Computed values

a TbLiSe2(11-20) slab in R-3m (4.0 Å thick) was studied in DFT (PBEsol), where its maximum local spin moment equals 5.858 μ_B.
a Ru3Nb2Ti(110) slab in P4/mmm (8.6 Å thick) was studied in HSE06 hybrid DFT, where its N(E) within ~0.2 eV of E_F equals 0.518 states/eV per atom.
Within optB88-vdW, a Nb2ZrCN2(10-10) slab in P-3m1 (5.5 Å thick) (remark: doubtful: it includes the strain energy of another functional's geometry) is found to have a surface energy of 2.68 J m-2.
Within HISS+SOC, an In2PBi(110) slab in I-42d (4.5 Å thick) is found to have a conduction band minimum below the vacuum level of 3.44 eV.
PbLi2K2O4 in C2/m was studied in vdW-DF-cx, where its theoretical E_gap equals 1.73 eV.
Within HSE06 hybrid DFT, Sc3IrGa5 in P-62m (remark: doubtful) is found to have a N(E) within ~0.2 eV of E_F of 0.265 states/eV per atom.
A F atom occupying an O lattice site (site 3 of 3) in alpha-ZrBaP2O8 (sublattice concentration 1/24) was studied in r2SCAN meta-GGA, where its total magnetic moment per cell equals 1 μ_B and its maximum local spin moment equals 0.438 μ_B.
Sc4CSe3 in Cmmm was studied in r2SCAN meta-GGA, where its Debye temperature (elastic) equals 467.6 K.
Within AM05, SrRbCsSe2O8 in R3m (remark: doubtful: it includes the strain energy of another functional's geometry) is found to have a formation energy of -1.33 eV atom⁻¹.
Within r2SCAN meta-GGA, a BiMgCs(100) slab in P4/nmm (10.0 Å thick) is found to have a conduction band minimum below the vacuum level of 2.22 eV.
Within r2SCAN meta-GGA, a neutral Pd-on-Ge antisite defect (4-fold site) in AuPd4Ba2Ge3 in P-4m2 (calculated in a cell of 30 atoms) is found to have an average outward displacement of the defect's nearest neighbors of 0.225 angstrom and a largest atomic shift in the host crystal of 0.292 angstrom.
Within SCAN, a Zn atom occupying a Mg lattice site in Ni4LaMg in F-43m (sublattice concentration 1/4) (remark: doubtful: it includes the strain energy of another functional's geometry) is found to have a ΔE_sub of 0.21 eV.
Within MACE-MPA-0 (machine-learned potential), a neutral Te vacancy (site 4 of 7) in ScGeSb3Te7 in P3m1 (36-atom cell, from the pure elements) (remark: doubtful: it includes the strain energy of another functional's geometry) is found to have an E_f of 1.86 eV.
Within HSE06+D3(BJ), W3MoS4Se2Te2 in P3m1 is found to have a theoretical energy separation between the highest filled and lowest empty states of 0.000 eV.
Within r2SCAN meta-GGA, a neutral Ge-on-N antisite defect in Ta3GeN in Cmcm (30-atom cell, chemical potentials of the pure elements) is found to have an E_f of 5.55 eV.
Ba2CaB2S6 in C2/m was studied in SevenNet-l3i5 (machine-learned potential), where its lowest optical phonon frequency at Γ (imaginary shown as negative) equals 41.59 cm^-1.
SnY8Sb3Te4 in R-3m was studied in HSE06 hybrid DFT, where its N(E) within ~0.4 eV of E_F equals 0.305 states/eV per atom, its Voigt–Reuss–Hill shear modulus equals 37.72 GPa, its E_VRH equals 94.15 GPa, its second-order elastic constant C11 equals 111.0 GPa, its second-order elastic constant C12 equals 32.40 GPa and its second-order elastic constant C13 equals 45.08 GPa.
Within HSE06 hybrid DFT, substitutional Co in rhombohedral elemental antimony (sublattice concentration 1/32) is found to have a N(E) within ~0.4 eV of E_F of 0.246 states/eV per atom.
Within DFT (PBEsol), the neutral O vacancy (next to 1 Hf and 2 Ti) in TiHf2GeO8 in Pmmm (calculated in a cell of 36 atoms) (remark: doubtful: the moment doesn't fit the electron count, so bands are partly filled on this k-mesh) is found to have a theoretical maximum bandgap in the neighbourhood of the Fermi energy of 2.000 eV and a theoretical energy separation between the highest filled and lowest empty states of 0.000 eV.
Within BEEF-vdW, CeMg in Pm-3m (remark: doubtful) is found to have a net spin moment of 0.42 μB per atom.
a Nb2Zr3N5(100) slab in C2/m (18.4 Å thick) was studied in r2SCAN meta-GGA, where its N(E) within ~0.2 eV of E_F equals 0.304 states/eV per atom.
Within PET-OMat-S (machine-learned potential), Co3Rh2 in P-6m2 is found to have a Voigt–Reuss–Hill shear modulus of 102.0 GPa, an E_VRH of 262.2 GPa, a second-order elastic constant C11 of 361.9 GPa, a second-order elastic constant C12 of 136.3 GPa, a second-order elastic constant C13 of 115.4 GPa and a second-order elastic constant C33 of 366.6 GPa.
Bi3SbTe6 in P21/m was studied in r2SCAN meta-GGA, where its polycrystalline transverse sound velocity equals 1.039 km/s and its Debye temperature (elastic) equals 104.1 K.
Within r2SCAN meta-GGA, the neutral Co vacancy (next to 9 Co and 3 Ni) in Ni3Co4 in P63/m (28-atom host supercell, Ni-rich regime) is found to have an E_f of 1.68 eV.